Simulation summary

formula & space group & case & experiment & theory & result \\
\hline
FeSbO3 & P4mm & - & - & PBE+U & density ρ 5.60 g/cm3 \\
Li$_3$FeN$_2$ (lithium iron nitride) & Ibam, orthorhombic & - & - & GGA-PBE & density ρ 3.18 g/cm3; signed distance to the hull of all other phases (positive above) -55 meV per atom; cohesive energy 3.83 eV per atom \\
Li$_3$AsSe$_3$ & R3c, rhombohedral & - & - & r²SCAN & density ρ 3.61 g/cm3; signed distance to the hull of all other phases (positive above) 18 meV per atom; cohesive energy 3.13 eV per atom \\
Li$_2$Mn$_4$Au$_3$ & C2, monoclinic & - & - & r²SCAN & density ρ 9.84 g/cm3; signed distance to the hull of all other phases (positive above) 32 meV per atom; cohesive energy 3.28 eV per atom; density of states at the Fermi level 0.36 per eV per atom \\
Mo2CrP & I-42m & - & - & GGA-PBE & density ρ 8.29 g/cm3; signed distance to the hull of all other phases (positive above) 63 meV per atom; cohesive energy 5.35 eV per atom; density of states at the Fermi level 0.84 per eV per atom \\
ZrPdSb & Pnma & - & - & r²SCAN & density ρ 8.97 g/cm3; signed distance to the hull of all other phases (positive above) 29 meV per atom; cohesive energy 4.92 eV per atom; density of states at the Fermi level 0.41 per eV per atom \\
LiLa$_2$NbO$_6$ & R-3, rhombohedral & - & - & r²SCAN & density ρ 6.22 g/cm3; signed distance to the hull of all other phases (positive above) 25 meV per atom; cohesive energy 6.59 eV per atom \\
CrB$_4$ (chromium tetraboride) & P4$_2$/mnm, tetragonal & - & CrB4 (orthorhombic, Pnnm): density = 4.25 g/cm³ & r²SCAN & density ρ 4.56 g/cm3; signed distance to the hull of all other phases (positive above) 462 meV per atom; cohesive energy 5.46 eV per atom; density of states at the Fermi level 0.27 per eV per atom \\
Ta$_3$W$_3$B$_2$P$_4$ & Amm2, orthorhombic & non-spin-polarized & - & GGA-PBE & density ρ 12.45 g/cm3; cohesive energy 6.95 eV per atom; density of states at the Fermi level 0.35 per eV per atom \\
RbNbF6 & Cmcm & - & - & GGA-PBE & density ρ 1.97 g/cm3; signed distance to the hull of all other phases (positive above) 11 meV per atom; cohesive energy 5.01 eV per atom \\
ScSiS$_3$ & R-3, rhombohedral & non-spin-polarized & - & GGA-PBE & density ρ 2.27 g/cm3; cohesive energy 4.80 eV per atom \\
VPt3 & Pm-3m & - & - & r²SCAN & density ρ 17.83 g/cm3; signed distance to the hull of all other phases (positive above) -22 meV per atom; cohesive energy 5.95 eV per atom; density of states at the Fermi level 0.95 per eV per atom \\